Calculated properties

PBEsol ΔSCF on r2SCAN+rVV10 geometries predicts that a surface Hf atom (bonded to 6 O, and to Cl of the adsorbate; 1.4 Å below the adsorbate-free surface's top heavy atom; Hf-O 2.07 to 2.13 Å, Hf-adsorbate Cl 2.93 Å; one of 2 alike) beside the adsorbed product of the step SiCl3* → SiCl2* + Cl* (earlier: Si2Cl6 dissociates at its bond to SiCl3; SiCl3 = trichlorosilyl) on bare monoclinic HfO2(-111) (coverage 0.76 per nm²) (remark: its lab check passed, but had no case like this; the product may have lower forms; less sure for a transition metal in a compound) has a Hf 4f7/2 BE shift from the substrate signal of 0.07 eV.